- ordered RhI$_{2.5}$Br$_{0.5}$ in Cm: r²SCAN electron effective mass 0.89 m0
- 1T-CNb$_{2}$S$_{2}$, +2.25% shear strain between [1-100] and [0001]: optB88-vdW density of electronic states g(E) within roughly 0.2 eV on either side of the Fermi level 0.306 states/eV per atom
- B2 NiTi, at 4 GPa: r²SCAN-L density of electronic states g(E) within roughly 0.2 eV on either side of the Fermi level 1.351 states/eV per atom, average Fermi velocity 3.430 10⁵ m/s
- Ti$_{4}$IrCo intermetallic in P4/mmm, +3.6% shear strain between [100] and [001]: GGA-PBEsol average nearest-neighbor distance ⟨d$_{NN}$⟩ 2.572 Å, minimum distance from Ti to its nearest neighbors 2.514 Å, distance from titanium to the furthest atom in its first coordination sphere 3.325 Å
- magnesium scandium tungsten oxide Mg$_{2}$ScWO$_{6}$ in R3, R3 order with 75% unlike pairs: r²SCAN average volume per atom 11 Å3/atom
- TiPt$_{2}$Al intermetallic in P4/mmm: r²SCAN E$_{form}$ -1.0 eV per atom
- Ta$_{9}$Ir intermetallic in C2/m: GGA-PBEsol average volume per atom 17 Å3/atom
- Mg$_{5}$Se$_{3}$Te$_{3}$Zn in P3m1, +0.75% biaxial strain in the (11-20) plane: r²SCAN average volume per atom 29 Å3/atom
- Sr4AuAg3 in Pmm2: SevenNet-0 (machine-learned potential) bulk elastic modulus 30 GPa
- ordered CdGe$_{0.5}$Si$_{0.5}$N$_{2}$ in I$\bar{4}$2m: GGA-PBEsol directionally averaged hole effective mass (harmonic mean) 1.389 m0
- Nb$_{6}$NiAg intermetallic in Pm$\bar{3}$: GGA-PBEsol average volume per atom 17 Å3/atom
- NbCo2Si in Fm-3m: r²SCAN density 7.903 g/cm3, average nearest-neighbor distance ⟨d$_{NN}$⟩ 2.535 Å, a-axis lattice constant 5.855 Å, average nearest-neighbor distance at the 8-coordinate Si site 2.535 Å